With r²SCANh, we obtain for AgHg2BTe4 [#82] a calculated band gap of 0.50 eV.

With PET-OMAD-S (machine-learned potential), we obtain for WMoPd4 [#123] a K_0 of 221 GPa.

Calculations on Hf2CrMn3 [#166] (uniaxial strain ε = -1.5% along [1-100]) with GGA-PBEsol yield a magnetization M of 0.30 μ_B/atom.

Calculations on RbSnScF6 [P1] with GGA-PBEsol (remark: doubtful) yield a unit cell dimension a of 5.146 Å.

With r²SCAN, we obtain for Cd2Be2S3Se [Amm2] a total (electronic + ionic) dielectric constant of 9.2.

Calculations on ScAlN2 [#160] (ε_biax = -3% in the (11-20) plane) with r²SCAN yield a calculated direct band gap of 3.486 eV.

With AM05, we obtain for Pt2Si3 [#194] a ΔH_f of -0.60 eV per atom.

Calculations on MoB3 [#12] with HSE06 yield a calculated band gap of 0.00 eV.

With DSH, we obtain for LaBrClI [#6] ([100]–[010] shear strain: +3.38%) a calculated band gap of 4.76 eV.

With HSE06, we obtain for LuBr2Cl [#1] (using the InBr2Cl cell parameters) a calculated direct band gap of 5.404 eV.

Calculations on Sr4SiGeO8 [#22] ([100]–[001] shear strain: +0.75%) with HSE06+BSE yield an index of refraction n at a wavelength of 589 nm accounting for electron-hole attraction of 1.804.

With r²SCAN-L, we obtain for delafossite CuAlO2 [#166] (ε_biax = +2% in the (10-10) plane) a total energy per atom referenced to zero strain of 11.00 meV per atom and a direction-averaged in-plane stress σ_ip (positive for tension) of 8.811 GPa.

Calculations on AgCdAsS4 [#82] with mBJ yield a calculated band gap of 2.11 eV.

Calculations on In2Ga2TeSe5 [Cm] with PBEsol+D3 (remark: doubtful: it includes the strain energy of another functional's geometry) yield a ΔH_f of -0.49 eV per atom.

Calculations on Co2N [#58] (+2.4% (001) biaxial strain, out-of-plane dimension fixed) with HSE06 yield a density of states N(E) averaged over approximately E_F ± 0.2 eV of 0.442 states/eV per atom, a total energy per atom referenced to zero strain of 18.72 meV per atom and a direction-averaged in-plane stress σ_ip (positive for tension) of 13.49 GPa.

With HSE12s, we obtain for TaMo2N3 [R32] a density of states N(E) averaged over approximately E_F ± 0.4 eV of 0.426 states/eV per atom, a G_H of 218.4 GPa, a Hill-averaged Young's modulus of 553.7 GPa, a frequency of the highest optical mode at Γ in the computed cell of 578.4 cm^-1, an alloy formation enthalpy from the P-6m2 parent compounds MoN and TaN of -8.988 meV per atom and a Voigt-Reuss-Hill Poisson ratio ν_VRH of 0.268.